HSE run on Cl-decorated O vacancy near the interface of amorphous SiO2 on amorphous InGaZnO4, 0.7 Å into the amorphous InGaZnO4 from interface 2 (remark: one site in one model; not checked against measurements) finished: binding energy (positive if bound) relative to a free Cl atom (charge +1 before and after) = 3.12 eV
HSE run on Cl-decorated O vacancy near the interface of amorphous Al2O3 on amorphous InGaZnO4, 6.4 Å into the amorphous InGaZnO4 from interface 1 (remark: one site in one model; the defect moves or rebonds away from this site; a lower structure may be missing; includes a wider rearrangement of the stack; not checked against measurements) finished: binding energy (positive if bound) relative to a free Cl atom (charge +2 before and after) = 0.52 eV, binding energy (positive if bound) relative to a free Cl atom (Fermi level at the VBM of amorphous InGaZnO4) = 1.60 eV, binding energy (positive if bound) relative to a free Cl atom (Fermi level at mid-gap of amorphous InGaZnO4) = 0.87 eV, binding energy (positive if bound) relative to a free Cl atom (Fermi level at the CBM of amorphous InGaZnO4) = 2.19 eV
HISS run on Si dangling bond (backed by three O) with added Cl near the interface of SiO2 on Si(110), 4.3 Å into the amorphous SiO2 from interface 2 (remark: one site in one model; the site was built around H, so may be tight; a lower structure may be missing; not checked against measurements) finished: binding energy (positive if bound) relative to a free Cl atom (charge 0 before and after) = 4.76 eV, binding energy (positive if bound) relative to a free Cl atom (Fermi level at the VBM of Si) = 3.68 eV, binding energy (positive if bound) relative to a free Cl atom (Fermi level at mid-gap of Si) = 4.38 eV, binding energy (positive if bound) relative to a free Cl atom (Fermi level at the CBM of Si) = 4.76 eV
HSE run on C dangling bond (backed by three C, a C on a Si site of the top layer) with added Cl near the interface of SiO2 on the polar faces of 4H-SiC (model 4), 1.1 Å into the 4H-SiC from interface 1, the Si face, (0001), of 4H-SiC against SiO2 (remark: one site in one model; the site was built around H, so may be tight; a lower structure may be missing; not checked against measurements) finished: binding energy (positive if bound) relative to a free Cl atom (charge 0 before and after) = 2.40 eV, binding energy (positive if bound) relative to a free Cl atom (Fermi level at the VBM of 4H-SiC) = 0.92 eV, binding energy (positive if bound) relative to a free Cl atom (Fermi level at mid-gap of 4H-SiC) = 2.40 eV, binding energy (positive if bound) relative to a free Cl atom (Fermi level at the CBM of 4H-SiC) = 2.40 eV